DFT results

compound; case; method; remark; initial-state oxygen 1s core-electron binding energy minus its mean value in the film without defects [eV]; O 1s BE shift (initial state only, same atom, defective minus pristine) [eV]
non-crystalline InGaZnO4 formed by cooling at 270 kelvin per picosecond; "O atom (neighbours Ga at 1.86 Å (which has 5 O), In at 2.16 Å (6 O), In at 2.22 Å (5 O); 2.62 Å from the defect) at interstitial H (charge -1; as H on metal; nearest metals Zn at 1.6 Å, In at 2.1 Å, Ga at 2.3 Å, Ga at 2.9 Å and Ga at 3.0 Å)"; DFT-r2SCAN; "not checked against measurements; a learned potential made the glass; usually not the lowest form at this charge; without the cell's charged background, about 0.2 eV higher per unit of positive charge; with the core hole its sign may differ"; -0.09; -0.39